Simulation summary

formula, method, energy referenced to the starting point [eV]
Si(001) surface with 1 added Al and 3 added H (configuration 885743), r2SCAN meta-GGA, -1.74